First-principles data

a-InGaZnO4 obtained at a quenching rate of 270 K ps⁻¹, O atom (bonded to 2 Ga and 1 Zn; 1.97 Å from the defect) at interstitial H (charge -1; as a hydroxyl; nearest metals Zn at 2.4 Å, Ga at 2.4 Å, Ga at 2.5 Å, In at 2.7 Å and Zn at 2.7 Å) by HSE06 on r2SCAN geometries (remark: such values missed their lab check; a learned potential made the glass; the structure isn't a minimum in HSE06; it may ionize in a larger cell; metals trap two of the electrons, and in HSE06 such forms are almost never as stable as charge +1) => NQCC C_Q for ¹⁷O 4.99 MHz